DFT results

- cubic intermetallic MnFePtGa in F-43m, No. 216: GGA-PBE lowest Γ-point phonon frequency excluding acoustic modes (imaginary reported as negative) 158.7 1/cm
- trigonal titanium tungsten carbide (TiWC) in P3m1, No. 156: PET-OMAD-S (machine-learned potential) lowest Γ-point phonon frequency excluding acoustic modes (imaginary reported as negative) 177.0 1/cm
- trigonal ZnSiN2 (zinc silicon nitride) in P3m1, No. 156: PET-MAD-S 1.6+D3(BJ) (machine-learned potential) lowest Γ-point phonon frequency excluding acoustic modes (imaginary reported as negative) 179.4 1/cm
- tetragonal hafnium tantalum carbide (HfTaC2) in P4/mmm, No. 123: PET-OMAD-S (machine-learned potential) lowest Γ-point phonon frequency excluding acoustic modes (imaginary reported as negative) 152.3 1/cm